## F-43m ZnTe host with bromine incorporated at 3.12% of the tellurium lattice positions (5.6×10²⁰ cm⁻³), periodic array of neutral dopants, at the undoped r2SCAN+rVV10 lattice, no spin-orbit coupling
TASK on r2SCAN geometries results
remark: the same calculation in HSE06 missed its lab check
Burstein–Moss shift ΔE<sub>BM</sub> (undoped host, rigid bands, same electron concentration): 0.527 eV
m*<sub>e</sub>,opt of the undoped host in the RBA at matched carrier density: 0.271 m0
ħω_p (unscreened, undoped host in the RBA, equal electron density): 1.68 eV

## F-43m GaSb host with mercury incorporated at 3.12% of the gallium lattice positions (5.5×10²⁰ cm⁻³), periodic array of neutral dopants, at the undoped r2SCAN+rVV10 lattice, no spin-orbit coupling
TASK on r2SCAN geometries results
remark: the same calculation in HSE06 missed its lab check
blue shift of the absorption edge: 0.411 eV
optical m* for p-type carriers: 0.309 m0
ω<sub>p</sub> (unscreened): 1.57 eV

## F-43m ZnTe host with arsenic incorporated at 3.12% of the tellurium lattice positions (5.6×10²⁰ cm⁻³), periodic array of neutral dopants, at the undoped r2SCAN+rVV10 lattice, no spin-orbit coupling
LAK on r2SCAN geometries results
remark: the same calculation in HSE06 missed its lab check
blue shift of the absorption edge: 0.224 eV
optical m* for p-type carriers: 0.536 m0
ω<sub>p</sub> (unscreened): 1.20 eV

## GaAs (F-43m) with Ca on 1.56% of the Ga sites (3.4×10²⁰ cm⁻³), periodic array of neutral dopants, at the undoped r2SCAN lattice, no spin-orbit coupling
DFT-r2SCAN results
remark: the same calculation in HSE06 missed its lab check
blue shift of the absorption edge: 0.233 eV
optical m* for p-type carriers: 0.542 m0
ω<sub>p</sub> (unscreened): 0.934 eV

## Zn<sub>2</sub>SnO<sub>4</sub> (P<sub>4122</sub>) with 6.25% of the Zn sites occupied by Al (1.5×10²¹ cm⁻³), periodic array of neutral dopants, site beside 6 O, at the undoped r2SCAN lattice, site symmetry 2, no spin-orbit coupling
HSE06 on r2SCAN geometries results
remark: this method missed its lab check
Burstein–Moss shift ΔE<sub>BM</sub> (undoped host, rigid bands, same electron concentration): 1.384 eV
m*<sub>e</sub>,opt of the undoped host in the RBA at matched carrier density: 0.454 m0
ħω_p (unscreened, undoped host in the RBA, equal electron density): 2.17 eV

## tellurium-doped R3m InGaZnO<sub>4</sub> with a dopant concentration of 1.4×10²¹ cm⁻³ (11.1% of the indium sites), crystal with Ga and Zn in separate layers, periodic array of neutral dopants, at the undoped r2SCAN lattice, site symmetry m, no spin-orbit coupling
HSE06 on r2SCAN geometries results
remark: this method missed its lab check; another form is close in energy, and other methods may prefer it
Burstein–Moss shift ΔE<sub>BM</sub> (undoped host, rigid bands, same electron concentration): 1.341 eV
m*<sub>e</sub>,opt of the undoped host in the RBA at matched carrier density: 0.455 m0
ħω_p (unscreened, undoped host in the RBA, equal electron density): 2.03 eV

## γ-InSe:As (R3m) with 2% of Se replaced by As (3.4 × 10^20 cm^-3), bulk layered crystal, periodic array of neutral dopants, site beside 3 In (in its layer's lower half, along z), at the undoped r2SCAN+rVV10 lattice, site symmetry 3m, no spin-orbit coupling
TASK on r2SCAN+rVV10 geometries results
remark: the same calculation in HSE06 missed its lab check; another form is close in energy, and other methods may prefer it
band-filling shift of the absorption edge for as many holes in the rigid bands of the dopant-free host: 0.466 eV
optical effective mass of the undoped host at the same hole concentration in the rigid-band approximation: 0.526 m0
unscreened plasmon energy of the undoped host at matched hole density in the rigid-band approximation (RBA): 0.944 eV

## GaAs (F-43m) at 6.25% Hg occupancy of the Ga site (1.4×10²¹ Hg atoms per cm³), periodic array of neutral dopants, at the undoped r2SCAN lattice, no spin-orbit coupling
LAK on r2SCAN geometries results
remark: the same calculation in HSE06 missed its lab check
blue shift of the absorption edge: 0.390 eV